First-principles data

* InGaZnO4 quenched into the amorphous state at 3 K ps⁻¹, O atom (bonded to 2 In and 1 Zn; 3.72 Å from the defect) at an O vacancy holding one H (charge +1; as H on metal; the missing O was bonded to 2 In and 1 Ga; nearest metals Ga at 1.9 Å, In at 2.0 Å, In at 2.4 Å, Ga at 3.3 Å and Zn at 3.4 Å): DFT (r2SCAN) (remark: not checked against measurements; a learned potential made the glass; without the cell's charged background, about 0.2 eV higher per unit of positive charge; with the core hole its sign may differ) ΔE_B(O 1s, initial state) with respect to the pristine-film O average -0.41 eV, initial-state chemical shift of the O 1s XPS binding energy from the same atom's defect-free value 0.04 eV